First-principles data

rev-vdW-DF2 run on C₂H₆* → C₂H₅* + H* on the Al-terminated NiAl(100) surface (remark: not checked against measurements) finished: ΔEr (each adsorbed species calculated separately) = -0.63 eV
r²SCAN+rVV10//rev-vdW-DF2 run on AlHCl₂* → AlHCl* + Cl* on θ-CuAl₂(101) (Al/Cu-terminated) (remark: this method puts whole depositions too far uphill) finished: ΔEr (each adsorbed species calculated separately) = -0.16 eV
rev-vdW-DF2 run on dissociation of adsorbed CH₂N(CH₂)CH₂ into adsorbed CH₂N(CH)CH₂ and H on Pt(111) (remark: not checked against measurements) finished: ΔEr (each adsorbed species calculated separately) = 0.89 eV
r²SCAN+rVV10//rev-vdW-DF2 run on the reaction Sc(cyclo[CCHCHCHCH])CpCl* → ScCpCl* + cyclo[CCHCHCHCH]* on Sc/Si-terminated ScSi(010) (axes c < a < b) (remark: this method puts whole depositions too far uphill) finished: ΔEr (each adsorbed species calculated separately) = 1.00 eV
HSE06-D3(BJ)//r²SCAN+rVV10 with a ωB97M-V cluster correction run on α-cristobalite SiO₂(101) surface with 4.9 single silanol groups/nm², reaction O-InEt2* + H2O → O-InEt(OH)* + C2H6 (co-reactant's ligand exchange; following O-H* + InEt3 → O-InEt2* + C2H6; the grafted In is bonded to one O and one OH of the surface), 1.63 nm² cell (remark: not checked against measurements) finished: reaction energy with reactants and products at infinite separation = -0.29 eV, energy of reaction with all products still adsorbed, relative to the isolated reactants = -0.62 eV, energy cost of releasing the product molecule from the surface into the gas phase = 0.33 eV
rev-vdW-DF2//r²SCAN+rVV10 run on otherwise bare Si(001)-(2×1), reaction F* + H* → HF(g) (recombinative desorption) at the two atoms of one dimer (Si-F and Si-H), 2.36 nm² cell (remark: not checked against measurements) finished: reaction energy ΔEr to the isolated products = 2.81 eV
r²SCAN on r²SCAN+rVV10 geometries run on carbon-doped oxide (SiCOH) with one CH3 per Si (amorphous Si₂₂C₂₂O₃₃H₆₆ model), reaction Si-CH3 + H2S → Si-SH + CH4 of one molecule with one Si-CH3 bond, mean over 3 typical bonds (remark: the same calculation in r2SCAN+rVV10 missed its lab check on reaction energies; the glass is a bond-switching model) finished: ΔE_rxn (vs. free molecule + empty glass, by-product removed to the gas phase, negative = favourable) = -0.65 eV
r²SCAN+rVV10 run on Nb₂O₅ in non-crystalline form, reaction Nb-O + H2S → Nb-SH + H-O of one molecule with one Nb-O bond, mean over 3 typical bonds (remark: this method missed its lab check on reaction energies; a learned potential made the glass; the search is unsure in glasses with a metal; many such bonds gave no path; at some sites the attacked bond doesn't fully break) finished: ΔEr with respect to the isolated gas molecule and the empty glass host (exothermic if < 0) = 0.49 eV
rev-vdW-DF2 on r²SCAN+rVV10 geometries run on amorphous Si₅₂N₅₆H₁₆ (a model of Si-rich SiN:H at 13 at.% H concentration), reaction Si-H + NH3 → Si-NH2 + H2 of one molecule with one Si-H bond, at one 1.48 Å bond picked as typical, with the attacked Si bonded to H at 1.48, N at 1.75, N at 1.76 and Si at 2.25 Å, and the leaving H to 1 Si (remark: the same calculation in r2SCAN+rVV10 missed its lab check on reaction energies; the glass is a bond-switching model) finished: ΔE_rxn (vs. free molecule + empty glass, by-product removed to the gas phase, negative = favourable) = -0.19 eV
r²SCAN+rVV10//rev-vdW-DF2 run on splitting of surface-bound SiH₄ into surface-bound SiH₃ and H on the Co/Si-terminated (100) face of CoSi already carrying 3.4 CH₂CHCH₂ adsorbates per square nanometer, 1.17 nm² cell (remark: not checked against measurements; the layer rearranges into a higher form than its reference, and a lower one may exist; it may split as it lands; the slab's lower magnetic state isn't used) finished: ΔEr (each adsorbed species calculated separately) = -0.36 eV
rev-vdW-DF2 run on adsorbed AlH(CH₃)₂ splitting into adsorbed AlH(CH₃) and adsorbed CH₃ on the Al-terminated (110) facet of Al₃Ta, precovered with 8.6 CH₃O nm⁻², 1.4 nm² cell (remark: this method puts whole depositions too far uphill; the surface itself rearranges; the layer rearranges into a higher form than its reference, and a lower one may exist; an adsorbed state may be short-lived; the layer rearranges into a lower form than its reference; the layer has a lower arrangement that the search missed) finished: ΔEr (each adsorbed species calculated separately) = 0.03 eV
optB88-vdW//rev-vdW-DF2 run on ZrF₄* + AlCl₂* → AlCl₂F* + ZrF₃* on the Al-terminated (110) surface of D0₂₃ ZrAl₃ (remark: this method puts whole depositions too far uphill) finished: ΔEr (each adsorbed species calculated separately) = 0.45 eV
rev-vdW-DF2 run on the reaction Ti(N(CH3)2)2Cl2* + Si* → Ti(N(CH3)2)2Cl* + SiCl* on Si/Ti-terminated C54-TiSi2(131) (axes a < b < c) (remark: this method puts whole depositions too far uphill) finished: ΔEr (each adsorbed species calculated separately) = 0.12 eV
optB88-vdW//rev-vdW-DF2 run on AlI₂(ads) → AlI(ads) + I(ads) on Al/Cu-terminated η2-CuAl(001) in the b < c < a axis setting (remark: this method puts whole depositions too far uphill) finished: ΔEr (each adsorbed species calculated separately) = -0.18 eV
r²SCAN+rVV10//rev-vdW-DF2 run on Si₃H₈(a) + F(a) → SiH₃SiH₂SiH₂(a) + HF(a) reaction on the Si-terminated (101̄1) slab of hexagonal MoSi₂ (remark: not checked against measurements; a bond is so stretched that an adsorbate may be little more than its pieces) finished: ΔEr (each adsorbed species calculated separately) = 0.15 eV
rev-vdW-DF2 run on Si₂H₆* → 2 SiH₃* on F-precovered Ir(211) (12.8 F/nm²), 1.09 nm² cell (remark: not checked against measurements; the layer rearranges into a higher form than its reference, and a lower one may exist; a pose with a barely broken bond is lower; an adsorbed state may be short-lived; it may split as it lands) finished: ΔEr (each adsorbed species calculated separately) = -1.42 eV
RPBE//rev-vdW-DF2 run on elementary step NiCl₂(ads) + H(ads) → NiCl(ads) + HCl(ads) on NiSi(010) (Ni/Si termination, axes b < a < c) (remark: this method puts whole depositions too far uphill) finished: ΔEr (each adsorbed species calculated separately) = 0.93 eV
RPBE//rev-vdW-DF2 run on the reaction H2O* → OH* + H* on Ru(0001) precovered with 11.8 F per nm², 1.02 nm² cell (remark: not checked against measurements) finished: ΔEr (each adsorbed species calculated separately) = 1.76 eV
optB88-vdW//rev-vdW-DF2 run on surface reaction MoF₆_ads → MoF₅_ads + F_ads on Mo(110) with 10.7 × 10¹⁴ cm⁻² of preadsorbed F, 1.12 nm² cell (remark: this method puts whole depositions too far uphill; the layer rearranges into a higher form than its reference, and a lower one may exist; an adsorbed state may be short-lived; it may split as it lands; the layer has a lower arrangement that the search missed) finished: ΔEr (each adsorbed species calculated separately) = -0.99 eV
r²SCAN+rVV10 run on HfSiO₄ in non-crystalline form, reaction Si-O + HCl → Si-Cl + H-O of one molecule with one Si-O bond, at one 1.57 Å bond picked for a low transition state, with the attacked Si bonded to 4 O, and the leaving O to 1 Si and 1 Hf at an angle of 163° to the bond (remark: this method missed its lab check on reaction energies; a learned potential made the glass; other bonds change too; the search is unsure in glasses with a metal; the molecule splits at another bond first; the attacked bond doesn't fully break) finished: ΔEr with respect to the isolated gas molecule and the empty glass host (exothermic if < 0) = 0.58 eV
r²SCAN+rVV10 run on ZnSnO₃ in non-crystalline form, reaction Zn-O + HCl → Zn-Cl + H-O of one molecule with one Zn-O bond, at one 1.93 Å bond picked as typical, with the attacked Zn bonded to 4 O, and the leaving O to 3 Zn and 1 Sn at angles of 110°, 119° and 126° to the bond (remark: this method missed its lab check on reaction energies; a learned potential made the glass; other bonds change too; the search is unsure in glasses with a metal; the molecule falls apart with no barrier; the attacked bond doesn't fully break; the energy may include a settling of the glass) finished: ΔEr with respect to the isolated gas molecule and the empty glass host (exothermic if < 0) = 0.28 eV
RPBE//rev-vdW-DF2 run on reaction Hf(HN(CH3)2)(N(CH3)2)(NH2)(Cp)* → Hf(N(CH3)2)(NH2)(Cp)* + HN(CH3)2* on Hf/N-terminated HfN(100) (remark: this method puts whole depositions too far uphill) finished: ΔEr (each adsorbed species calculated separately) = -1.18 eV
r²SCAN+rVV10 run on slab of Ge(111) whose top-layer atoms are each capped with one Br, etch step (*Ge)2GeBr2 → the surface without it + GeBr2(g) (GeBr2 leaving; once the site has reacted with 1 HBr), 1.25 nm² cell (remark: not checked against measurements; includes the relief of any strain from the step before; includes the strain of a crowded layer) finished: reaction energy to the pre-desorption adsorbed state = -0.09 eV
r²SCAN+rVV10 run on uncovered W(110) surface, reaction Et* → CH2=CH2* + H* (ligand's decomposition on a metal; following C2H6 → Et* + H), 1.13 nm² cell (remark: not checked against measurements) finished: reaction energy = -0.47 eV, ΔE_rxn, product at the best site found = -0.78 eV